Simulation summary

surface reaction CHNH_ads → CH_ads + NH_ads over Mo(321) by optB88-vdW//rev-vdW-DF2 (remark: not checked against measurements) → reaction energy (each species adsorbed separately) -0.99 eV
clean (0001) facet of Ru, reaction AlMe3 → C3H8Al* + H* (by C-H scission; AlMe3 = trimethylaluminium), surface cell area 1.01 nm² by r2SCAN+rVV10 (remark: not checked against measurements; other bonds change too) → reaction energy (from the separated reactants to the adsorbed products) -3.08 eV
methylated amorphous SiO2 (a model of SiOCH), with 2.8 Si-CH3 and 1.4 OH per nm², reaction EtOH → OEt* + H* (by O-H scission, opening one of the surface's Si-O bonds; EtOH = ethanol), 1.45 nm² cell by ωB97M-V//r2SCAN+rVV10 (remark: not checked against measurements; one patch of a glass that a learned potential made; the slab may have a lower form) → reaction energy (from the separated reactants to the adsorbed products) -0.86 eV
surface reaction SiOC(CH₃)(CHC(CH₃)(O))(ads) → acac(ads) + Si(ads) on Ni(111), acac: acetylacetonate by r2SCAN+rVV10//rev-vdW-DF2 (remark: not checked against measurements) → reaction energy (each species adsorbed separately) 0.17 eV